DFT results

c-silicon, pair made of nitrogen at a substitutional site and the carbon interstitial (N_Si–Cᵢ), charge -1, C1 symmetry, local vibrational mode: the highest of 5
functional: DFT (r2SCAN)
change in harmonic vibrational frequency on ¹⁵N labelling of the ¹⁴N atom of the defect: -22.0 cm^-1

bare Cu(111), RuO4 adsorbed on a full inhibitor layer of hexanethiol (bound by HexSH → C6H13S* + ½ H2; 6.1 per nm²), 1.48 nm² cell
functional: transition-state theory on rev-vdW-DF2//r2SCAN+rVV10
remark: not checked against measurements; the adsorbed precursor has a lower state, perhaps behind a barrier; with estimated vibrations
Ea(molecular desorption, 250 °C) in the Arrhenius rate law: 0.56 eV
lg(k_des/s⁻¹), molecular desorption, T = 150 °C: 8.7
lg(k_des/s⁻¹), molecular desorption, T = 250 °C: 10.0
lg(k_des/s⁻¹), molecular desorption, T = 350 °C: 10.9

polar orthorhombic (Pca21) Hf0.5Zr0.5O2 with Y on 6.25% of the cation sites and compensating vacancies on 1.56% of the O sites, (001) film at 0% biaxial strain, one quasi-random Hf15Zr15Y2O63 cell
functional: r2SCAN+rVV10
ρ: 8.017 g/cc
effective polar optical phonon frequency: 304 cm^-1

bare Ge(001)-2×1 surface, reaction BH3(g) → BH2* + H* (dissociative adsorption; BH2 goes to the Ge atom and H to the Ga atom) at the two atoms of one dimer (bare Ge and bare Ga), A = 2.56 nm² per surface cell
functional: r2SCAN+rVV10
d(B–Ge) at the TS (bond formed): 2.02 Å
d(H–Ga) at the TS (bond formed): 1.58 Å
TS bond length of the B–H bond that is cleaved: 2.06 Å
νi(TS), lower bound: 467 cm^-1

AlN (wurtzite), Mg content 8.33% and Hf content 8.33% of cation sites, cell and ions relaxed to zero stress, one Al₄₀Mg₄Hf₄N₄₈ SQS cell, single ferroelectric domain
functional: DFT (PBEsol)
remark: the same calculation in r2SCAN+rVV10 missed its lab check
d33 piezoelectric coefficient: 10.5 pm/V
d31 piezoelectric coefficient: -4.1 pm/V
d15 piezoelectric coefficient: -3.3 pm/V
clamped-film piezoelectric coefficient d33,f along c: 7.16 pm/V

methylated amorphous SiO2 (a model of SiOCH), with 2.8 Si-CH3 and 1.4 OH per nm², reaction O-H* + B2H6 → O-BH2* + BH3* + H2 (with further changes of bonds), 1.45 nm² cell, gas at 10 Pa
functional: transition-state theory on rev-vdW-DF2//r2SCAN+rVV10
remark: this method missed its lab check on sticking probabilities; one patch of a glass that a learned potential made; other bonds change too; the slab may have a lower form
lg(r_net / s⁻¹) per site, competing pathways excluded, T = 150 °C: -8.0
lg(r_net / s⁻¹) per site, competing pathways excluded, T = 250 °C: -6.2
lg(r_net / s⁻¹) per site, competing pathways excluded, T = 350 °C: -5.0
lg(r_net / s⁻¹) per site, competing pathways excluded, T = 450 °C: -4.1

fluorinated rutile SnO2(110), with 9.3 F per nm², reaction Sn(acac)3* + F* → Sn vacancy + SnF(acac)3(g) at a top Sn atom (originally bonded to 5 O and 1 F), 1.29 nm² cell
functional: HSE06-D3(BJ)//r2SCAN+rVV10
remark: not checked against measurements; a state may be metastable; crowded by its periodic images; sensitive to the slab's thickness
desorption energy of the etching product: 3.71 eV

CH₃CH₂CH₂ adsorbed at the (011) face of PtSi with Si termination (axis convention b < a < c)
functional: r2SCAN+rVV10//rev-vdW-DF2
remark: the same calculation in rev-vdW-DF2 missed its lab check
formation energy referenced to gas-phase CH₄ and H₂: 0.62 eV

gas-phase dissociative electron attachment e⁻ + CF3C≡CF → CF3CC⁻ + F, parent molecule: tetrafluoropropyne
functional: PBE0-D3(BJ)//ωB97X-D3(BJ)
remark: not checked against measurements
reaction threshold energy from thermochemistry at 0 K: 1.78 eV

gas-phase DEA pathway from WF₂(OH) to the fragment anion OH⁻ and its neutral counterpart WF₂
functional: CCSD(T)//ωB97X-D3(BJ)
remark: not checked against measurements; a ground state's spin is unsure
reaction threshold energy from thermochemistry at 0 K: 2.51 eV

otherwise H-covered Ge(110), band of the bend of GeH bonded to three Ge (2 modes per cell) at the reacting site before the step SiH2Cl2(g) → SiHCl2* + H* (at two bonded surface atoms (bare Ge and bare Ge)), 1.4 nm² cell
functional: rev-vdW-DF2
ω_harm (intensity-weighted mean): 546 cm^-1

near-interface Si dangling bond backed by three Si, HfO₂ on Si(001), 0.7 Å into the Si from interface 2, the lower (001) face of Si against HfO2, total charge 0, reaction: Si-H → bare Si + H in a nearby bond
functional: hybrid DFT (HSE06)
remark: one path at one site in one model; the atom ends bonded to another, not bare; the products have a lower arrangement; this method missed its lab check
backward barrier: 0.54 eV
reaction energy, ΔE: 1.35 eV

alpha-aluminum fluoride, ruthenium interstitial (Ruᵢ)
functional: DD-RSH-CAM
remark: the guest may have taken a host atom's site
nearest-neighbor Ru-F distance (charge state +5): 1.77 Å
nearest-neighbor Ru-F distance (charge state +4): 1.82 Å
nearest-neighbor Ru-F distance (charge state +3): 1.90 Å

bare Ru(0001), trimethylamine adsorbed, 1.01 nm² cell
functional: r2SCAN+rVV10
non-dissociative adsorption energy (negative if bound): -1.54 eV

gas-phase ion-pair dissociation e⁻ + CF₄ → CF₃⁺ + F⁻ + e⁻
functional: B2GP-PLYP-D3(BJ)//ωB97X-D3(BJ)
remark: not checked against measurements
reaction threshold energy from thermochemistry at 0 K: 11.14 eV

Sc substituting for Al at the coincidence interface of Al3Sc(111) with Si-terminated 3C-SiC(111), 1 antisite/1.16 nm², 4:13 surface-cell match, twist angle 13.9°, strain in SiC of 4.1% and 4.1%
functional: DFT (r2SCAN)
remark: this method missed its lab check; an idealized interface, with no sites tried inside the SiC; the conductor would break within itself first
ΔW_sep per antisite (Rice–Wang), antisite on the Al₃Sc fracture surface, negative if embrittling: 1.21 eV
change in the work of separation per unit area, antisite atom on the Al₃Sc fracture surface: 0.17 J/m²